Calculated properties

| Compound | Symmetry | Method | Result |
|---|---|---|---|
| orthorhombic Y3Ni2RhSb3 | Imm2, no. 44 | r2SCAN | density 7.19 g/cm³; energy above competing phases 26 meV/atom; cohesive energy 4.87 eV/atom; states at Fermi level 0.45 per eV per atom |
| KVF6 | R-3m | r2SCAN | density 2.99 g/cm³; energy above competing phases -112 meV/atom; cohesive energy 4.44 eV/atom |